MgZnSnO4 (space group Imma), +2% biaxial strain in the (001) plane by PBEsol -> cell volume per atom 12 Å³ per atom
Sb$_{2}$SeTe$_{2}$, 2D form, +1.2% biaxial strain in its plane by LDA -> lowest optical phonon frequency at Γ (imaginary shown as negative) 51.04 cm-1
TaLuN$_{2}$F$_{2}$ (space group P$\bar{4}$m2) by SevenNet-0 (machine-learned potential) -> E$_{form}$ -2.3 eV per atom
AgCo$_{2}$Rh (space group P3m1) by PET-OMat-S (machine-learned potential) -> C44 45.58 GPa, ν (Hill average) 0.322, v$_{L}$ (polycrystal) 4.939 km s⁻¹, S-wave velocity of the polycrystalline material 2.531 km s⁻¹, θ$_{D}$ from the mean sound velocity 354.1 K
NiCoSi$_{2}$ (space group P4/mmm) by LDA (remark: doubtful: it includes the strain energy of another functional's geometry) -> E$_{form}$ -0.4 eV per atom
CuPtCo$_{2}$ (space group Cm) by BLYP -> net spin moment 0.9 μB/atom
Bi$_{2}$MnSr (space group P4/nmm) by PET-OMat-S (machine-learned potential) -> E$_{form}$ -0.3 eV per atom
Hf2TeSeS2, sheet, +1% biaxial strain in its plane by LDA -> electron effective mass 0.41 m₀